CdZnInOF5 in Cmm2 by hybrid DFT (HSE06) => theoretical minimum direct band gap 3.73 eV
iron pyrite (FeS2) by DFT (r2SCAN) => volumetric mass density 5.05 g cm⁻³, signed distance to the hull of all other phases (positive above) 11 meV atom⁻¹, cohesive energy 4.03 eV per atom [experiment: density 5 g/cm³ (pyrite), cohesive energy 1152.1 kJ/mol (298 K)]
tetragonal BeSi2CN2 in I-4m2, tetragonal, temperature: 300, grain: 20 by Boltzmann equation in r2SCAN => lattice thermal conductivity (κxx + κyy + κzz)/3 at 300 K (r2SCAN, BTE) 225.69 W m⁻¹ K⁻¹, lowest directional κL at 300 K (r2SCAN, phonon BTE) 118.12 W m⁻¹ K⁻¹, highest-to-lowest directional ratio of lattice thermal conductivity κl at 300 K obtained by solving the BTE with r2SCAN force constants 2.37, average phonon broadening relative to mode frequency at 300 K from the BTE with the r2SCAN functional 0.15 %, fractional contribution of intermode tunnelling to κph at T = 300 K from the phonon Boltzmann equation in r2SCAN 0.04 %, average lattice thermal conductivity at 300 K for a grain size of 20 nm (r2SCAN) 31.1 W m⁻¹ K⁻¹
tetragonal Cd2MgSb2 in P42/nmc, tetragonal, temperature: 300 by Boltzmann equation in PET-MAD, on a structure that the potential relaxed and DFT didn't => mean relative phonon linewidth at 300 K (BTE, machine-learning potential) 11.54 %